Relaxed structures from a DFT study of the aqueous cleavage of the Si-H bond of Si(SiH3)2(OH)-H (a cluster model of silicon) by water (helped by NH3); 3 further explicit waters

They can include metastable forms and fragments. Learned potentials proposed many of the starting structures.

The reactants' complex (19 H, 1 N, 5 O and 3 Si atoms, singlet), relaxed in B3LYP-D4 in a continuum of water:
28
pbc="F F F"
O 0.492 0.178 -0.213
Si 1.221 0.539 -1.616
Si 0.37 2.522 -2.574
Si 0.975 -1.184 -3.212
H 2.698 0.751 -1.456
O -2.379 -0.34 2.384
N -1.125 -1.864 0.318
O 1.749 -0.166 2.068
O -0.128 -0.822 3.927
O -1.456 1.701 0.732
H -0.616 -2.686 0.656
H 0.508 3.692 -1.66
H -1.078 2.39 -2.903
H 1.083 2.858 -3.84
H 1.561 -2.472 -2.738
H 1.639 -0.838 -4.501
H -0.464 -1.442 -3.505
H -2.117 0.463 1.873
H -1.631 -0.479 3.012
H -1.714 -1.472 1.086
H -1.718 -2.141 -0.471
H -0.438 -1.09 0.023
H 1.305 -0.041 1.172
H 2.4 -0.871 1.934
H 0.015 -0.236 4.685
H 0.585 -0.583 3.277
H -0.685 1.173 0.364
H -1.053 2.459 1.18

The products' complex (19 H, 1 N, 5 O and 3 Si atoms, singlet), relaxed in B3LYP-D4 in a continuum of water:
28
pbc="F F F"
O 1.106 1.354 0.189
Si 1.374 -0.298 0.242
Si 3.641 -0.455 0.901
Si 1.169 -1.157 -1.962
H -0.045 2.126 -2.507
O 0.383 -1.065 1.25
N -1.265 0.502 2.612
O -2.71 -0.009 -1.234
O -1.817 -2.088 0.262
O -1.575 1.994 0.18
H 0.166 1.647 0.104
H 4.555 0.308 0.001
H 3.853 0.063 2.284
H 4.106 -1.872 0.889
H -0.168 -0.901 -2.572
H 2.182 -0.563 -2.883
H 1.38 -2.634 -1.992
H -0.938 -1.749 0.628
H -0.563 -0.171 2.135
H -0.83 0.976 3.409
H -1.545 1.201 1.898
H -2.091 -0.009 2.938
H -2.265 -0.068 -2.093
H -0.168 2.38 -3.214
H -2.392 -0.807 -0.731
H -1.6 -2.884 -0.245
H -1.909 2.859 -0.1
H -2.035 1.319 -0.388

An intermediate (19 H, 1 N, 5 O and 3 Si atoms, singlet), relaxed in B3LYP-D4 in a continuum of water:
28
pbc="F F F"
O 0.803 1.381 1.796
Si 0.651 0.764 0.076
Si 2.535 1.943 -0.703
Si -1.472 1.718 -0.318
H 0.797 -0.606 0.636
O 2.531 -1.877 -2.041
N -1.271 -2.17 -1.109
O -2.054 -1.928 1.596
O -1.11 0.115 3.158
O 0.493 -0.155 -1.595
H 0.723 2.341 1.896
H 3.788 1.158 -0.49
H 2.475 2.242 -2.164
H 2.739 3.246 -0.002
H -1.877 2.771 0.659
H -1.541 2.341 -1.674
H -2.548 0.682 -0.295
H 3.08 -1.821 -1.245
H 1.793 -1.23 -1.882
H -0.604 -1.388 -1.382
H -0.81 -3.076 -1.236
H -1.557 -2.062 -0.106
H -3.018 -1.856 1.667
H -1.701 -1.183 2.147
H -0.363 0.611 2.711
H -0.735 -0.226 3.983
H 0.355 0.403 -2.376
H -2.104 -2.139 -1.704

An intermediate (19 H, 1 N, 5 O and 3 Si atoms, singlet), relaxed in B3LYP-D4 in a continuum of water:
28
pbc="F F F"
O -0.931 -0.473 0.948
Si -0.266 1.047 0.869
Si 0.465 1.529 3.049
Si -1.879 2.536 0.003
H 0.248 -1.582 -2.676
O 0.619 0.86 -2.71
N 1.898 -1.723 -0.666
O 0.492 -2.724 1.64
O -1.786 -1.531 -1.306
O 1.077 1.077 -0.104
H -1.31 -0.857 0.097
H 1.089 2.878 3.109
H -0.677 1.5 4.001
H 1.471 0.524 3.49
H -2.308 2.106 -1.357
H -1.335 3.917 -0.099
H -3.084 2.576 0.876
H -0.216 1.277 -2.975
H 0.435 -0.138 -2.752
H 1.488 -2.247 0.136
H 1.998 -0.736 -0.382
H 1.235 -1.747 -1.504
H 0.984 -2.604 2.466
H -0.053 -1.907 1.545
H -0.96 -1.554 -1.902
H -2.419 -0.968 -1.78
H 2.809 -2.116 -0.922
H 0.916 1.076 -1.094
